RPBE ΔSCF on r2SCAN+rVV10 geometries predicts that a surface Ru atom (bonded to 9 Ru, and to Si of the adsorbate; level with the adsorbate-free surface's top heavy atom; one of 3 alike) beside intact adsorbed SiF2 on bare Ru(0001) surface (adsorbed at a surface density of 0.99 × 10¹⁴ per cm²) (remark: its lab check passed, but had no case like this) has an EB(Ru 3d5/2) (EF = 0, calibrated to one experimental line) of 279.59 eV and a Ru 3d5/2 CLS relative to the substrate component of -0.41 eV.